Computed values

Task: estimate the GLLB-SC result for a sheet of HgSbSe2S.
Answer: hole eff. mass (directional harmonic avg.) 0.318 m_0

Task: estimate the LDA result for the point defect Ti_Mo (6-fold site) in Nb3Mo3Al2C4 (P-3m1) (doped with 16.7% titanium).
Answer: average DOS within approximately ±0.4 eV of the Fermi level 0.439 states/eV per atom